Simulation summary

HSE06 ΔSCF on r2SCAN+rVV10 geometries predicts that a C atom (in C5H7O2; bonded to O and 2 C; one of 2 alike) of reacted acetylacetone (enol) (split into C5H7O2 (on Si) and H (on N)) on pristine (10-10) facet of β-phase Si3N4 (at a coverage of 0.76/nm²) (remark: not checked against measurements; other products may be lower; less sure, as electrons probably drifted into a level that the hole pulls down) has a ΔEB C 1s vs. gas-phase Hacac C bonded to O and 2 C (C–O 1.25 Å, C–C 1.43–1.50 Å) of -0.02 eV.
HSE06 ΔSCF on r2SCAN+rVV10 geometries predicts that a C atom (in C5HF6O2; bonded to 3 F and C; C-F 1.32 to 1.39 Å, C-C 1.55 Å) of reacted hexafluoroacetylacetone (enol) (split into C5HF6O2 (on Hf) and H (on O)) on fluorinated monoclinic HfO2(001), with 7.6 bridging F per nm² (coverage 0.95 per nm²) (remark: not checked against measurements; one of several forms of this termination; the surface is metastable, as it has a lower form; other products may be lower; less sure, as electrons probably drifted into a level that the hole pulls down) has a shift in C 1s binding energy from that of C bonded to 3 F and C in hexafluoroacetylacetone vapor (1.34, 1.34, 1.34 and 1.52 Å from its non-hydrogen neighbors) of -0.58 eV.
all-electron r2SCAN ΔSCF on r2SCAN+rVV10 geometries gives a C atom (bonded to 2 H and O) of gaseous formaldehyde (HCHO) (isolated gas-phase molecule) a C 1s binding energy shift relative to C bonded to 4 H in gas-phase CH4 of 3.77 eV.
PBEsol ΔSCF on r2SCAN+rVV10 geometries predicts that a C atom (in a molecule with no bond to the surface; bonded to H, C and 2 Co) of intact adsorbed dicobalt hexacarbonyl tert-butylacetylene on hydroxylated α-Al2O3(0001) termination with 15.3 μ-OH/nm² (at a coverage of 0.73/nm²) (remark: not checked against measurements) has a core-level C 1s binding-energy shift (relative to C bonded to H, C and 2 Co in gaseous CCTBA) of -1.25 eV.
PBEsol ΔSCF on r2SCAN+rVV10 geometries gives a C atom (bonded to 3 H and Al; one of 2 alike) of intact adsorbed AlMe2(OiPr) on bare Ge(100), with buckled dimers (p(2×2)) (coverage 0.78 per nm²) (remark: not checked against measurements) a C 1s binding energy shift relative to C bonded to 3 H and Al in gas-phase AlMe2(OiPr) of -1.64 eV.
r2SCAN ΔSCF on r2SCAN+rVV10 geometries predicts that a C atom (in C6H14NSi; bonded to 3 H and C; one of 4 alike) of reacted SiH3(NiPr2) (split into C6H14NSi (on Ir) and 3 × H (on Ir)) on Ir(111) (clean surface) (at a coverage of 0.98/nm²) (remark: not checked against measurements; other products may be lower; the hole is probably overscreened in this small cell; a charge-transfer final state, so the main line may lie higher) has a work-function-corrected C 1s BE shift (adsorbate-free surface Φ added) relative to C bonded to 3 H and C in gas-phase SiH3(NiPr2) of -0.14 eV.
r2SCAN ΔSCF on r2SCAN+rVV10 geometries gives a C atom (in CH4Si; bonded to 3 H and Si) of the adsorbed product of the step O-H* + O-SiH2Me* → (O)2SiHMe* + H2 (earlier: SiH3Me binds at O-H and loses H as H2) on amorphous SiO2 surface with OH at an areal density of 4.1 nm⁻² (at a coverage of 0.69/nm²) (remark: not checked against measurements; one small patch, and a learned potential made the glass; the surface is metastable, as it has a lower form; the product may have lower forms) a core-level C 1s binding-energy shift (relative to C bonded to 3 H and Si in gaseous SiH3Me) of -0.10 eV, an initial-state part of the C 1s shift (relative to C bonded to 3 H and Si in gaseous SiH3Me) of 0.51 eV and a final-state (screening) part of the C 1s shift (relative to C bonded to 3 H and Si in gaseous SiH3Me) of -0.61 eV.
PBEsol ΔSCF on r2SCAN+rVV10 geometries predicts that a C atom (in C2H6ClSi; bonded to 3 H and Si; one of 2 alike) of reacted SiMe3Cl (split into C2H6ClSi (on C) and CH3 (on C)) on diamond(100)-2×1, clean, symmetric-dimer model (at a coverage of 0.99/nm²) (remark: not checked against measurements; other products may be lower) has a core-level shift (CLS) of C 1s relative to the C atom with 3 H and one Si as nearest neighbors in the free Me3SiCl molecule of -0.74 eV.
r2SCAN ΔSCF on HSE06 geometries gives a C atom (bonded to 1 N at 1.62 Å and 4 Si at 1.84 to 1.88 Å; bonded to the added N; 1.7 Å into the 4H-SiC from the interface at the Si face (0001) of 4H-SiC) at a C dangling bond (backed by three Si, a C adatom over a second-layer C) with N in place of the C (charge +2; 0.1 Å into the 4H-SiC from the interface at the Si face (0001) of 4H-SiC) in a stack of SiO2/4H-SiC (polar faces) (remark: atoms' shifts narrowly missed their lab check; one small model of the interface) a XPS binding-energy shift of C 1s from the same atom's defect-free value of 3.69 eV.
PBEsol ΔSCF on r2SCAN+rVV10 geometries predicts that a C atom (bonded to 2 O and C, and to N of the surface) of intact adsorbed EtCOOH on structurally distorted (100)-oriented cubic TaN with a bare surface (at a coverage of 0.65/nm²) (remark: not checked against measurements; the thin slab distorts; the surface is metastable, as it has a lower form; the slab is probably too thin, so it may be 0.4 eV off; at best metastable, as a reacted form is lower) has a C 1s core-level shift vs. C bonded to 2 O and C in gaseous propanoic acid (adsorbate-free surface work function added) of -2.58 eV.
HSE06 ΔSCF on r2SCAN+rVV10 geometries gives a C atom (in C8H21N2Si; bonded to N and 3 C; one of 2 alike) of reacted SiH2(NHtBu)2 (split into C8H21N2Si (on Cu and O) and OH (with O from the slab, with no bond to the surface)) on clean (111)-oriented Cu2O surface (at a coverage of 0.81/nm²) (remark: not checked against measurements; another termination may be more stable; the surface is metastable, as it has a lower form; includes a rearrangement of the slab; other products may be lower) a core-level C 1s binding-energy shift (relative to C bonded to N and 3 C in gaseous SiH2(NHtBu)2) of 0.27 eV.
HSE06 ΔSCF on r2SCAN+rVV10 geometries gives a C atom (bonded to 3 H and C) of intact adsorbed EtOH on pristine (010) facet of β-phase Ga2O3 (at a coverage of 0.73/nm²) (remark: not checked against measurements; the surface is metastable, as it has a lower form) a core-level C 1s binding-energy shift relative to C bonded to 3 H and C in gaseous EtOH of 0.15 eV.